formula	space group	system	theory	remark	result
monoclinic hafnium dioxide	P2_1/c	substitutional La impurity at the Hf site complexed with a substitutional Sn impurity at the Hf site (LaHf–SnHf), charge 0, spin 1/2, about C1 symmetry, nucleus: O with 1 O at 2.14 Å and 3 Hf at 2.16 to 2.18 Å, with the most spin	HSE	-	Fermi contact hyperfine coupling a_iso of ¹⁷O -65.0 MHz; uniaxial hyperfine constant b of the oxygen-17 nucleus (A∥ = a + 2b) -94.3 MHz; e²qQ/h for ¹⁷O -9.02 MHz; quadrupole asymmetry parameter 0.15; spin-up minus spin-down electron count in the atom's Voronoi cell 0.581 electrons; s contribution to the site's PAW-sphere spin magnetisation 0.012 electrons
atomic N adsorbed on Si-terminated TaSi2(10-12) precovered with 7.9 Si per nm²	-	1.53 nm² cell	rev-vdW-DF2	the surface itself rearranges	minimum adsorbate–surface N–Si distance 1.73 Å; minimum adsorbate–surface N–Ta distance 2.12 Å
4H-carborundum	P6_3mc	substitutional Ti impurity at the Si site complexed with a missing Si atom (TiSi–VSi), lowest-energy configuration for each charge state	DD-r²SCAN	not checked against measurements	relaxation volume in charge state -3 with the Fermi level at the valence band maximum 8.7 Å^3; trace of the relaxation volume tensor for q = -3, EF at the CBM 7.2 Å^3; linear strain dependence of the formation energy under in-plane biaxial tension on (001), defect charge -3, Fermi level pinned at the valence band edge -239 meV/%; lowest slope of formation energy vs. tensile strain among defect orientations, uniaxial stress along [100], charge -3, Fermi level at the valence band maximum -117 meV/%; maximum strain derivative of the defect formation energy over orientations, uniaxial tension along [100], charge state -3, Fermi level at the VBM -75 meV/%
wurtzite aluminium nitride	-	substitutional Zr impurity at the Al site (ZrAl), charge 0, spin 1/2, about Cs symmetry, nucleus: N with 3 Al at 1.85 to 1.87 Å and 1 Zr at 2.13 Å, 2.13 Å from the atom with the most spin	r²SCAN on HSE06 geometries	the sign means little, as η is near 1	¹⁴N nuclear quadrupole coupling constant 0.55 MHz